Compound & System & Functional & Remark & Quadrupole coupling C_Q of ¹⁷O [MHz] \\
\hline
amorphous oxide with a metal composition of In:Ga:Zn = 1:2:1 & O atom (bonded to 1 In and 3 Ga at 1.93 to 2.26 Å), pristine, quenched model 6 & LAK on r2SCAN geometries & such values missed their lab check; a learned potential made the glass & 2.07 \\
amorphous In-Ga-O with In:Ga = 2:1 & O atom (bonded to 2 In and 1 Ga at 1.90 to 2.11 Å), pristine, quenched model 6 & LAK on r2SCAN geometries & such values missed their lab check; a learned potential made the glass & 3.54 \\